Calculations on a surface Cu atom (bonded to H and 8 Cu, and to Cl of the adsorbate; 0.1 Å above the adsorbate-free surface's top heavy atom) beside reacted HCl (split into Cl (on Cu) and H (on Cu)) on uncovered (100) face of copper (coverage 0.99 per nm²) with RPBE ΔSCF on r2SCAN+rVV10 geometries (remark: other products may be lower) yield a Cu 2p3/2 BE (vs. EF, one-point calibration to experiment) of 932.68 eV and a Cu 2p3/2 relative binding energy (substrate line set to zero) of -0.13 eV.